- Cd3Hg3Se5Te (#156): Stillinger-Weber (force field) V/N 28.8 Å³ per atom
- Zr2SnTiTe8 (#12): r²SCAN+D3(BJ) minimum first-shell distance around Ti 2.789 Å, d_max from Ti to its first coordination shell 2.837 Å
- MnAu7 (#139): SevenNet-l3i5 (machine-learned potential) V/N 17.5 Å³ per atom
- Ca8Ni3Pt (#6): PET-MAD-S 1.6 (machine-learned potential) V/N 29.5 Å³ per atom
- BaTiRuO6 (#162), at 3 GPa: OFR2 density of states N(E) averaged over approximately EF ± 0.4 eV 0.747 states/eV per atom
- Bi2Sb4O8BrCl (#139): GW (G₀W₀@HSE06) computed direct band gap 2.725 eV
- CTe2 (#72): r²SCAN+rVV10 computed band-gap energy 0.45 eV
- Al4PAsSb2 (Cm), +3% uniaxial strain along [001], other dimensions held: DFT (PBEsol) (remark: doubtful) effective mass of electrons 0.34 m0
- In3Ga2NAs4 (#8): DFT (PBEsol) ΔEf -0.16 eV atom⁻¹
- HgPb2ZnSeTe3 (#25): TASK effective mass of electrons 0.40 m0
- TiWN (#129): rMS-RPBEl density of states N(E) averaged over approximately EF ± 0.2 eV 0.628 states/eV per atom
- ScGeSbTe4 (#160): vdW-DF-C09 V/N 29.9 Å³ per atom